r2SCAN on HSE06 geometries gives Au on Si's site in zinc-blende SiGe in F-43m (an ordered alloy, charge 0, spin 1/2, about Cs symmetry, nucleus: Si with 4 Ge at 2.35 to 2.40 Å, 4.78 Å from the atom with the most spin) (remark: not the lowest state that a search found; the ground state is unsure; sensitive to the k-mesh) a net spin within the atom's Voronoi cell of -0.011 electrons.
rev-vdW-DF2 predicts that the F in-diffusion saddle point for the Al termination of NiAl(100) (F overlayer of areal density 4.5 nm⁻² (3 atoms per cell), most weakly held atom between its optimal sites on the surface and no more than 2.15 Å beneath it, remainder left adsorbed) (remark: the saddle leads to a state with another adatom moved) has a maximum displacement d_max of any host atom in response to all F in the supercell of 0.98 angstrom and a host-lattice strain energy per cell due to all F atoms of 1.92 eV.
r2SCAN predicts that Bi on Y's site in cubic Y2O3 in Ia-3 (on the Y site with 6 O neighbours at a mean 2.28 Å, net spin 0 μB at charge +2 and 1 μB at charge +1) (remark: one charge is never the lowest (negative U); from an extrapolated curve; such barriers missed their lab check, and real ones can be far lower) has a classical electron-capture energy barrier from the crossing of the configuration-coordinate curves, initial charge +2 of 1.21 eV.
r2SCAN ΔSCF predicts that a F atom occupying an O lattice site complexed with a La atom occupying a Hf lattice site (F(O)–La(Hf)) in monoclinic hafnium(IV) oxide in No. 14 (charge 0, on the O site with 3 Hf at 2.04 to 2.14 Å, atom: F with 2 Hf at 2.17 Å, 1 La at 2.46 Å and 6 O at 2.62 to 2.75 Å, part of the defect) (remark: such values missed their lab check, which had only other elements) has a F 1s core-level shift with respect to F_O in the +1 charge state of -0.54 eV, a F 1s initial-state CLS vs. F_O (q = +1) of -0.52 eV and a core-hole screening contribution to the F 1s binding-energy shift with respect to substitutional F_O with charge +1 of -0.02 eV.